Computed values

[ωB97M-V/SMD//B3LYP-D4] the second intermediate in the aqueous cleavage of the Si-N bond of Si(NH2)2F-NHSiH3 (a cluster model of silicon nitride) by H3PO4, 3 further explicit waters, etchant at 1 mol/L, associative path; at this point: adduct: Si-N Wiberg bond order (bond to the leaving group) = 0.82, IAO atomic charge at the Si centre = 1.85 e, IAO partial charge of the leaving nitrogen atom = -1.18 e, WBI(Si–O, new bond) = 0.67